Computed values

amorphous indium-zinc oxide (1:5 In:Zn), Zn atom (bonded to 4 O; 3.93 Å from the defect) at interstitial H (charge -1; as H on metal; nearest metals Zn at 1.7 Å, Zn at 1.7 Å, Zn at 2.9 Å, Zn at 3.1 Å and Zn at 3.2 Å) | HSE06 on r2SCAN geometries (remark: such values missed their lab check; a learned potential made the glass; usually not the lowest form at this charge) | ⁶⁷Zn quadrupole coupling constant (C_Q) 19.3 MHz
amorphous In-Ga-Zn oxide (In:Ga:Zn = 2:1:3), Zn atom (bonded to 4 O; 3.33 Å from the defect) at interstitial H (charge +1; as a hydroxyl; nearest metals In at 2.6 Å, Ga at 2.6 Å, In at 2.7 Å, In at 3.1 Å and In at 3.2 Å) | r²SCAN (remark: such values missed their lab check; a learned potential made the glass; includes a lasting rearrangement of the glass; the sign means little, as η is near 1) | ⁶⁷Zn quadrupole coupling constant (C_Q) -24.3 MHz | η (EFG) 0.94